DFT-r2SCAN predicts that a (001)-oriented surface of Co5Au2Al6 [P4/mmm] has a r²SCAN ΔE_ads(F) of 0.44 eV. DFT-r2SCAN gives the (0001) surface of Ru3Rh [R-3m] a r²SCAN ΔE_ads(F) of -0.03 eV. DFT-r2SCAN predicts that a (0001)-oriented surface of W4Pd2C3 [P63/mmc] (slab: large) has a r²SCAN ΔE_ads(F) of -0.64 eV. DFT-r2SCAN gives a (01-12)-oriented surface of Ni2SbTe [P-3m1] (slab: large) a r²SCAN ΔE_ads(F) of -0.09 eV.